{"compound": "orthorhombic HfCuZn2", "space_group": "Cmcm", "method": "DFT-r2SCAN", "mean Bader charge (Hf) [e]": 1.43, "mean Bader charge (Cu) [e]": -0.74, "mean Bader charge (Zn) [e]": -0.34}
{"compound": "orthorhombic La3CuAu", "space_group": "Cmcm", "method": "DFT-r2SCAN", "mean Bader charge (La) [e]": 0.99, "mean Bader charge (Cu) [e]": -1.21, "mean Bader charge (Au) [e]": -1.76}
{"compound": "orthorhombic Sc2TiPt3", "space_group": "Immm", "method": "DFT-r2SCAN", "mean Bader charge (Sc) [e]": 1.67, "mean Bader charge (Ti) [e]": 1.61, "mean Bader charge (Pt) [e]": -1.65}
{"compound": "tetragonal ScRu2Si", "space_group": "P4/mmm", "method": "DFT-r2SCAN", "mean Bader charge (Sc) [e]": 1.49, "mean Bader charge (Ru) [e]": -0.83, "mean Bader charge (Si) [e]": 0.16}
{"compound": "monoclinic RaCm2Si2S8", "space_group": "Cc", "method": "r²SCAN+rVV10", "mean Bader charge (Ra) [e]": 1.57, "mean Bader charge (Cm) [e]": 1.92, "mean Bader charge (Si) [e]": 2.69, "mean Bader charge (S) [e]": -1.35}
{"compound": "tetragonal AgIn3As2S2", "space_group": "P-4m2", "method": "r²SCAN+rVV10", "mean Bader charge (Ag) [e]": 0.41, "mean Bader charge (In) [e]": 1.01, "mean Bader charge (As) [e]": -0.84, "mean Bader charge (S) [e]": -0.89}
{"compound": "rhombohedral Na2InPuI6", "space_group": "R3", "method": "r²SCAN+U", "mean Bader charge (Na) [e]": 0.87, "mean Bader charge (In) [e]": 0.67, "mean Bader charge (Pu) [e]": 1.81, "mean Bader charge (I) [e]": -0.70}
{"compound": "triclinic C26H32N2NiO2S4", "space_group": "P-1", "method": "r²SCAN+rVV10", "mean Bader charge (N) [e]": -1.09, "mean Bader charge (H) [e]": 0.03, "mean Bader charge (Ni) [e]": 0.58, "mean Bader charge (C) [e]": 0.11, "mean Bader charge (O) [e]": -1.14, "mean Bader charge (S) [e]": 0.01}